DFT results

DFT-HSE06 predicts that tetragonal Ca4Ga2N(101) surface (space group I41/amd) (9.3 Å film) has an average DOS within approximately ±0.2 eV of the Fermi level of 0.288 states/eV per atom. DFT-r2SCAN gives the (110) surface of W5Ag2 (space group C2/m) (13.1 Å film) an average DOS within approximately ±0.2 eV of the Fermi level of 0.621 states/eV per atom. r2SCAN+SOC predicts that the (110) surface of Hf4VN4 (space group I4/m) (4.9 Å film) has an average DOS within approximately ±0.2 eV of the Fermi level of 0.717 states/eV per atom. DFT-PBEsol gives orthorhombic ScTi3(001) surface (space group Pmmn) (10.4 Å film) an average DOS within approximately ±0.2 eV of the Fermi level of 1.512 states/eV per atom. DFT-HSE06 predicts that tetragonal MnFePtNi3 (space group P4mm) has an average DOS within approximately ±0.2 eV of the Fermi level of 0.362 states/eV per atom, a spin polarization near E_F of -37.89 % and a maximum spin magnetic moment on a single atom of 3.903 Bohr magnetons. DFT-r2SCAN gives hexagonal Y3Rh2Au3(10-10) surface (space group P-62m) (18.5 Å film) an average DOS within approximately ±0.2 eV of the Fermi level of 0.435 states/eV per atom. DFT-PBEsol gives SmCoSb2 (space group P4/nmm) (remark: doubtful) an average DOS within approximately ±0.2 eV of the Fermi level of 2.611 states/eV per atom and a spin polarization near E_F of 80.78 %. DFT (LDA) gives Ba2Pt (space group R-3m) an average DOS within approximately ±0.2 eV of the Fermi level of 0.528 states/eV per atom and a Fermi velocity averaged over the Fermi surface of 4.284 10⁵ m/s. r2SCAN+rVV10 gives tetragonal WPtCu (space group P4/nmm) an average DOS within approximately ±0.2 eV of the Fermi level of 0.405 states/eV per atom. r2SCAN+SOC predicts that orthorhombic V11Pt(001) surface (space group Immm) (12.4 Å film) has an average DOS within approximately ±0.2 eV of the Fermi level of 1.125 states/eV per atom. DFT-PBEsol predicts that hexagonal MgSn5(10-10) surface (space group P-62m) (9.8 Å film) has an average DOS within approximately ±0.2 eV of the Fermi level of 0.499 states/eV per atom. DFT-r2SCAN gives monoclinic Fe2Pt2Ni3(100) surface (space group C2/m) (4.1 Å film) an average DOS within approximately ±0.2 eV of the Fermi level of 0.947 states/eV per atom, a spin polarization near E_F of -64.90 % and a maximum spin magnetic moment on a single atom of 3.247 Bohr magnetons. DFT-PBEsol gives a (101) slab of BaPt4Al4 (about 8 Å thick (on the ordered crystal's own axes)) (remark: doubtful) an average DOS within approximately ±0.2 eV of the Fermi level of 0.412 states/eV per atom. r2SCAN+D3(BJ)-ATM gives Pd2P (space group Fm-3m) an average DOS within approximately ±0.2 eV of the Fermi level of 0.627 states/eV per atom and a Fermi velocity averaged over the Fermi surface of 6.271 10⁵ m/s. AM05 predicts that the (010) surface of Ta2Mo2C3 (space group C2/m) (4.6 Å film) (remark: doubtful) has an average DOS within approximately ±0.2 eV of the Fermi level of 0.584 states/eV per atom. BEEF-vdW predicts that the (100) surface of Ti2Bi (space group I4/mmm) (8.1 Å film) has an average DOS within approximately ±0.2 eV of the Fermi level of 1.609 states/eV per atom. DFT-r2SCAN predicts that rhombohedral AgMnSe2 (space group R3m) (remark: not the ground state) has an average DOS within approximately ±0.2 eV of the Fermi level of 0.369 states/eV per atom, a Fermi velocity averaged over the Fermi surface of 3.664 10⁵ m/s, a spin polarization near E_F of 99.92 % and a maximum spin magnetic moment on a single atom of 4.090 Bohr magnetons. DFT (LDA) predicts that δ-Al3Ni2(11-20) surface (space group P-3m1) (6.0 Å film) (remark: doubtful) has an average DOS within approximately ±0.2 eV of the Fermi level of 0.516 states/eV per atom. DFT-r2SCAN predicts that a sheet of NiSe2 (space group P-3m1) (2 layers) has an average DOS within approximately ±0.2 eV of the Fermi level of 0.436 states/eV per atom. HISS gives the (100) surface of Fe4ZnGa (space group C2/m) (14.0 Å film) an average DOS within approximately ±0.2 eV of the Fermi level of 0.209 states/eV per atom, a spin polarization near E_F of 7.47 % and a maximum spin magnetic moment on a single atom of 2.983 Bohr magnetons. optB86b-vdW gives FeB-type HfSi an average DOS within approximately ±0.2 eV of the Fermi level of 0.220 states/eV per atom. vdW-DF2 gives tetragonal Ni4Au3(100) surface (space group I4/mmm) (6.9 Å film) an average DOS within approximately ±0.2 eV of the Fermi level of 1.363 states/eV per atom, a spin polarization near E_F of -71.94 % and a maximum spin magnetic moment on a single atom of 0.703 Bohr magnetons. DFT-PBEsol gives hexagonal NiCu(10-10) surface (space group P63/mmc) (8.6 Å film) an average DOS within approximately ±0.2 eV of the Fermi level of 1.076 states/eV per atom, a spin polarization near E_F of -48.36 % and a maximum spin magnetic moment on a single atom of 0.478 Bohr magnetons. DFT-r2SCAN gives tetragonal V2Co2Zn(100) surface (space group P4/mbm) (10.1 Å film) (remark: doubtful) an average DOS within approximately ±0.2 eV of the Fermi level of 0.761 states/eV per atom, a spin polarization near E_F of -1.35 % and a maximum spin magnetic moment on a single atom of 1.373 Bohr magnetons. DFT-PBEsol predicts that tetragonal MoPd7(100) surface (space group I4/mmm) (3.9 Å film) has an average DOS within approximately ±0.2 eV of the Fermi level of 0.948 states/eV per atom. DFT-r2SCAN gives the (110) surface of Ag4Al (space group I4/m) (4.5 Å film) (remark: doubtful) an average DOS within approximately ±0.2 eV of the Fermi level of 0.302 states/eV per atom. PBEsol+D3 gives a (0001) slab of Ag4Cu (about 11 Å thick ({111} on the underlying cubic axes)) an average DOS within approximately ±0.2 eV of the Fermi level of 0.281 states/eV per atom. DFT-HSE06 predicts that monoclinic Zr3Nb2N5(100) surface (space group C2/m) (9.2 Å film) has an average DOS within approximately ±0.2 eV of the Fermi level of 0.292 states/eV per atom. WC predicts that rhombohedral MgCu2Zn4(0001) surface (space group R-3m) (12.4 Å film) has an average DOS within approximately ±0.2 eV of the Fermi level of 0.314 states/eV per atom. r2SCAN+SOC gives hexagonal Sc3Rh2In3(10-10) surface (space group P-62m) (12.8 Å film) (remark: doubtful) an average DOS within approximately ±0.2 eV of the Fermi level of 0.594 states/eV per atom. DFT-HSE06 gives tetragonal Zr3RuFe2 (space group P4/mmm) an average DOS within approximately ±0.2 eV of the Fermi level of 0.456 states/eV per atom, a spin polarization near E_F of -14.20 % and a maximum spin magnetic moment on a single atom of 2.253 Bohr magnetons. r2SCAN+D3(BJ) predicts that a 2D sheet of monoclinic W2ReS3Se3 (space group Cm) (2 layers) has an average DOS within approximately ±0.2 eV of the Fermi level of 0.449 states/eV per atom.